Crystal	System	Method	Remark	Lowest-energy charge state throughout the gap of In2O3 (bixbyite) [e]
an O vacancy near the interface of amorphous Al2O3 on bixbyite In2O3(001)	1.1 Å into the amorphous Al2O3 from interface 2, at a site bonded to 3 Al + 1 In	TASK	one site in one model; shallow levels aren't counted; a nearby site is lower; a lower state of another sort isn't counted; a lower structure may be missing	2